Computed values

HSE06 on r2SCAN geometries predicts that a Ga atom (bonded to 4 O; 3.61 Å from the defect) (the higher in coupling of 2 such) at an O vacancy holding two H (charge +2; as one H on metal and a hydroxyl; the missing O was bonded to 4 In; nearest metals In at 2.1 Å, In at 2.2 Å, In at 2.5 Å, In at 2.6 Å and Ga at 3.6 Å) in amorphous indium gallium oxide with an atomic In:Ga ratio of 2:1 (remark: such values missed their lab check; a learned potential made the glass) has a C_Q(⁷¹Ga) of 23.7 MHz.
GGA-PBEsol predicts that the band of the symmetric Si-C stretch of CH3 bonded to Si (one mode per cell) at the reacting site after the step O-H* + SiMe3(NMe2) → O-SiMe3* + HNMe2 on hydroxylated hexagonal La2O3(0001) surface with 10.0 OH/nm² (in-plane cell area of 1.2 nm²) (remark: not checked against measurements; one of several forms of this termination; the product may have lower forms; rough, from few k-points) has an in-plane infrared intensity I_x + I_y per cell of 4.1 km/mol.
LAK on r2SCAN geometries gives InAlP2:Zn (P-4m2, [Zn] = 3.4×10²⁰ cm⁻³, 3.12% of In sites) (ordered alloy, neutral dopants in a periodic supercell, undoped r2SCAN lattice parameters, without SOC) (remark: not checked against measurements) a M_rms·V_cell for dopant scattering of holes (q = 0.48 Å⁻¹, states 0.17 eV from E_v) of 130 eV Å³.
GGA-PBEsol gives carbon grain boundary diffusion in fcc silver at the Σ9 (221)[1-10] symmetric tilt GB (remark: the same calculation in r2SCAN missed its lab check) a Q = E_f + E_m along [1-10] (E_f = 0 if no defect must form) of 0.26 eV, a Q = E_f + E_m along [11-4] (E_f = 0 if no defect must form) of 0.89 eV, an activation energy in the easiest direction minus the bulk value of -0.68 eV and a Q_gb − Q_v + E_seg (minimum over directions, E_seg < 0 for segregation) of -1.09 eV.
CCSD(T)//ωB97X-D3(BJ) gives the gas-phase reaction SiH3N(CH3)2 + CH3C(O)OH → SiH3OC(CH3)(O) + HN(CH3)2 (remark: the same calculation in ωB97M-V missed its lab check on activation energies) an enthalpy barrier at 298 K with respect to the free reactants on the singlet potential energy surface of -24.3 kJ mol⁻¹.
HSE06 (partly with r2SCAN force constants) + T-matrix and Boltzmann transport gives Al_C in 4H-SiC (P63mc) (4H, hexagonal C site, q=+4, 1 unpaired e⁻, Al in a vacancy–interstitial-like position, 1·10²⁰ defects per cm³, free-carrier scattering neglected) (remark: the same calculation in r2SCAN missed its lab check on dopants that give free carriers; the defect's scattering is probably a little low; leaves out scattering by the defect's spin or reorientation; rough, as its electronic state depends on the k-points) a mean phonon-defect scattering rate τ⁻¹ at a frequency of 2 THz of 2.7 ns⁻¹, a mean phonon-defect scattering rate τ⁻¹ at a frequency of 3 THz of 24 ns⁻¹, a mean phonon-defect scattering rate τ⁻¹ at a frequency of 4 THz of 180 ns⁻¹, a mean phonon-defect scattering rate τ⁻¹ at a frequency of 6 THz of 260 ns⁻¹, a mean phonon-defect scattering rate τ⁻¹ at a frequency of 8 THz of 210 ns⁻¹ and a mean phonon-defect scattering rate τ⁻¹ at a frequency of 12 THz of 210 ns⁻¹.
r2SCAN ΔSCF on r2SCAN+rVV10 geometries gives a C atom (in C5H7O2, which has no bond to the surface; bonded to H and 2 C) of reacted acetylacetone (enol) (split into C5H7O2 (with no bond to the surface) and H (on N)) on (10-10)-oriented AlN whose outermost Al atoms each carry one NH2 and whose outermost N atoms each carry one H (surface concentration Γ = 1.08 nm⁻²) (remark: not checked against measurements; other products may be lower) a C 1s XPS chemical shift vs. C bonded to H and 2 C in the free acetylacetone (Hacac) molecule of -2.11 eV, an initial-state part of the C 1s shift (relative to C bonded to H and 2 C in gaseous Hacac) of -0.90 eV and a final-state (screening) part of the C 1s shift (relative to C bonded to H and 2 C in gaseous Hacac) of -1.21 eV.
r2SCAN meta-GGA predicts that an O atom (neighbours Ga at 1.84 Å (which has 4 O), Zn at 2.00 Å (4 O), In at 2.14 Å (6 O), In at 2.36 Å (6 O)) in amorphous InGaZnO_x (In/Ga/Zn molar ratio 2/1/3) (quenched sample no. 5, free of defects) (remark: not checked against measurements; a learned potential made the glass) has an O 1s binding energy shift in the initial-state approximation, relative to the O mean in the pristine film of 0.33 eV.
r2SCAN + T-matrix and Boltzmann transport gives Si_O in ZnInGaO4 (R3m) (site: O, ordered, coordinated by 1 Zn + 3 In, charge +4, Si relaxed off the lattice site, akin to an interstitial adjacent to a vacancy, no free-carrier scattering, 1e20 defects/cm³) (remark: this method missed its lab check on dopants that give free carriers; the defect's scattering is probably a little low; the real, disordered material conducts heat much less well; rough, as an atom is too loosely held to be harmonic) a mean phonon-defect scattering rate τ⁻¹ at a frequency of 0.5 THz of 0.55 ns⁻¹, a mean phonon-defect scattering rate τ⁻¹ at a frequency of 1 THz of 20 ns⁻¹, a mean phonon-defect scattering rate τ⁻¹ at a frequency of 1.5 THz of 140 ns⁻¹, a mean phonon-defect scattering rate τ⁻¹ at a frequency of 2 THz of 250 ns⁻¹, a mean phonon-defect scattering rate τ⁻¹ at a frequency of 3 THz of 140 ns⁻¹ and a mean phonon-defect scattering rate τ⁻¹ at a frequency of 4 THz of 180 ns⁻¹.
one-shot HSE06 on r2SCAN+rVV10 orbitals and geometries gives a free-standing (111) film of 5 cation layers cut from non-polar orthorhombic (Pbcn) HfO2 (indexed on a 4.9 × 5.7 × 5.2 Å cell, at +3% biaxial strain, bare) (remark: not checked against measurements; it may have no barrier to the lower form; only metastable) a surface energy (mean of both faces, relative to the equally strained crystal) of 1.33 J/m^2 and an energy difference ΔE relative to the undeformed monoclinic (P21/c) bulk crystal of 553.9 meV per cation.
GGA-PBEsol predicts that the band of the O-H stretch of hydrogen-bonded OH bonded to two Al (the lower in wavenumber of 2 such; one mode per cell) at the reacting site after the step O-H* + Si(nPr)Cl3 → O-Si(nPr)Cl2* + HCl on hydroxylated α-Al2O3(0001) (15.3 bridging OH/nm²) (in-plane cell area of 1.4 nm²) (remark: not checked against measurements; the product may have lower forms) has a surface-normal component of the infrared intensity per cell of 0.1 km/mol.
ωB97M(2) with measured sublimation enthalpies and rev-vdW-DF2's formation energy of the solid predicts that the reaction 2 Ni(acac)2(g) + 13/2 [AlH(CH3)2]2(g) → Ni2Al3(s) + 4 Al(acac)(CH3)2(g) + 6 Al(CH3)3(g) + 13/2 H2(g) (acac: acetylacetonate) (remark: the same calculation in ωB97M-V missed its lab check) has a ΔH(298 K) of reaction of -7.31 eV.
r2SCAN meta-GGA gives an O atom (bonded to 4 In; 3.67 Å from the defect) at interstitial H (charge -1; as H on metal; nearest metals In at 1.9 Å, In at 2.0 Å, In at 2.8 Å, In at 3.3 Å and In at 3.6 Å) in amorphous In2O3 (a-In2O3) (remark: not checked against measurements; a learned potential made the glass; usually not the lowest form at this charge; without the cell's charged background, about 0.2 eV higher per unit of positive charge; with the core hole its sign may differ) an O 1s binding energy shift in the initial-state approximation, relative to the O mean in the pristine film of -0.24 eV and an O 1s BE shift (initial state only, same atom, defective minus pristine) of -0.08 eV.
HSE06 on r2SCAN geometries predicts that a Ga atom (bonded to 5 O; 2.87 Å from the defect) at interstitial H (charge +1; as a hydroxyl; nearest metals Ga at 2.4 Å, In at 2.6 Å, Ga at 2.7 Å, Ga at 2.9 Å and Ga at 3.0 Å) in amorphous indium gallium oxide with an atomic In:Ga ratio of 1:5 (remark: such values missed their lab check; a learned potential made the glass) has a C_Q(⁷¹Ga) of 17.5 MHz.
r2SCAN with HSE06 band edges gives Bi on Zn's site in MgZnO2 (Pmc21) (an ordered alloy, with the pure elements as reservoirs) (remark: not checked against measurements) a ΔH_f (E_F = E_VBM + E_g/2) of 1.82 eV and a favoured charge state with the Fermi energy at the middle of the band gap of 1 e.
HSE06 hybrid DFT gives the (H_i + Si_N) complex in beta-Si3N4 (3-fold Si-coordinated N site, mean distance 1.73 Å, total magnetic moment 0 μB for q = +2 and 1 μB for q = +1, metastable configuration for q = +1) (remark: one charge is never the lowest (negative U); the pair isn't bound at some charges; such values missed their lab check) a full width at half maximum of the emission band at 0 K for electron capture at charge +2 of 0.53 eV and a PL FWHM (0 K, hole capture, initial charge +1) of 0.64 eV.